{"compound": "theta-aluminium oxide", "system": "temperature: 300", "method": "DFT (r2SCAN)", "lattice contribution to the c-axis thermal conductivity at 300 K from Boltzmann transport theory at the r2SCAN level [W/m·K]": 34.96, "phonon thermal conductivity divided by linear expansion coefficient at 300 K from r2SCAN [MW/m]": 8.38, "lab value": "Al2O3 (corundum, R-3c): thermal conductivity 0.33 W/(cm K) (along c, 298 K)"}
{"compound": "La9ScAl4S21", "space_group": "R3", "method": "DFT (r2SCAN)", "atomic volume [Å³ per atom]": 23.6}
{"compound": "NaPd2Te3", "space_group": "R3m", "method": "isotropic Eliashberg theory in r²SCAN", "r2SCAN superconducting transition temperature from isotropic Eliashberg theory [K]": 2.1}
{"compound": "GdAu3O6", "space_group": "C2/c", "system": "(11-5) surface", "method": "DFT (r2SCAN)", "remark": "may be polar", "γ_surf [J m-2]": 1.24}
{"compound": "RbSi3As3", "space_group": "Pmn21", "method": "an optimally tuned hybrid (PBE-based)", "tuned fraction of short-range exact exchange [%]": 28.8, "⟨r²⟩ − ⟨r⟩² of the Wannier function used for tuning [Å²]": 3.50}
{"compound": "Hf2BAs", "space_group": "P6_3/mmc", "system": "(20-21) surface", "method": "DFT (r2SCAN)", "γ_surf [J m-2]": 1.93}
{"compound": "LuMgHf2N4", "space_group": "I-4m2", "method": "DFT (r2SCAN)", "variation of reflectance R with polarisation at 633 nm [points]": 5, "average interband ε_2 from 800 to 2500 nm": 2.5, "spectrally averaged (700–1350 nm) volume-normalised absorption of a small nanosphere in water [μm² per μm³]": 33.2, "spectrally averaged (400–700 nm) volume-normalised absorption of a small nanosphere in water [μm² per μm³]": 5.6}
{"compound": "NaCuO2 (sodium cuprate(III))", "space_group": "C2/m", "system": "temperature: 300", "method": "Boltzmann equation in r²SCAN+U", "average lattice thermal conductivity at 300 K from the Boltzmann transport equation with r2SCAN+U [W/m·K]": 18.55, "smallest principal value of the r2SCAN+U lattice thermal conductivity tensor at 300 K [W/m·K]": 5.91, "lattice thermal conductivity anisotropy κ_max/κ_min at 300 K (r2SCAN+U)": 6.8, "r2SCAN+U average phonon linewidth-to-frequency ratio at 300 K [%]": 1.8, "coherence fraction κ_C/κ_L at 300 K (r2SCAN+U, BTE) [%]": 1.15}
{"compound": "PrAuO2", "space_group": "R-3m", "method": "r²SCAN+rVV10", "remark": "4f moments left out", "net magnetic moment μ [μB per atom]": 0.00}
{"compound": "Zn2InGaAs2S2", "space_group": "Pm", "method": "DFT (r2SCAN)", "formation energy [eV per atom]": -0.64}
{"compound": "NaWO2N", "space_group": "C2/c", "system": "gap: G0W0", "method": "G₀W₀@r²SCAN", "calculated G0W0 direct quasiparticle gap [eV]": 4.82}
{"compound": "Li8Hg2Sn", "space_group": "R-3m", "method": "DFT (r2SCAN)", "atomic volume [Å³ per atom]": 17.6}
{"compound": "Ta2Mn3Si", "space_group": "P6_3/mmc", "method": "DFT (r2SCAN)", "maximum atomic magnetic moment μ_max [μ_B]": 2.00, "magnetization [T]": 0.00, "magnitude of the spin polarisation of the Fermi-level density of states [%]": 0.00, "magnetic energy difference ΔE = E_other − E_FM (lowest-energy other order) [meV per magnetic atom]": -20}
{"compound": "CaLu2O4", "space_group": "Fd-3m", "method": "r²SCAN0", "electronic part of the relative permittivity (ε_el)": 3.24, "lowest zone-centre optical mode frequency [cm-1]": 76, "frequency of the highest optical mode at the Γ point (LO–TO splitting included) [cm-1]": 604}
{"compound": "NaSc5Ni4Bi4Te2", "space_group": "P3m1", "system": "temperature: 300", "method": "hybrid DFT (HSE06)", "remark": "k-mesh untested", "maximum directional lattice thermal conductivity κ_lat at T = 300 K (BTE with HSE06 force constants) [W/m·K]": 4.22, "directionally averaged lattice thermal conductivity κ_L of the isotopically pure crystal at 300 K from the HSE06 phonon BTE [W/m·K]": 3.11, "phonon thermal conductivity along a at 300 K from the BTE with HSE06 force constants [W/m·K]": 4.22, "BTE-calculated LTC along the b axis at 300 K using HSE06 [W/m·K]": 4.22, "κ_L along c at 300 K (HSE06, phonon BTE) [W/m·K]": 0.77}
{"compound": "Ag2Sc3AsTe4", "space_group": "R-3m", "method": "r²SCAN+rVV10", "formation energy [eV per atom]": -1.04}